{"compound": "aqueous [Zn(H2PO4)3(H2O)3]⁻", "system": "octahedral, singlet, ligand bound by 2 phosphoryl O and 1 phosphoryl OH, protonated at coordinated phosphoryl O and phosphoryl O ×5; ligand, in any protonation state: phosphate", "method": "ωB97M-V/SMD//B3LYP-D4 with no outer waters", "WBO_min(Zn–O_P)": 0.12, "maximum Wiberg bond index between Zn and ligand phosphoryl O": 0.14, "Wiberg bond order from Zn to the ligand's phosphoryl OH": 0.08, "lowest Zn–O(H2O) WBI": 0.11, "highest WBI among the Zn–H2O bonds": 0.12}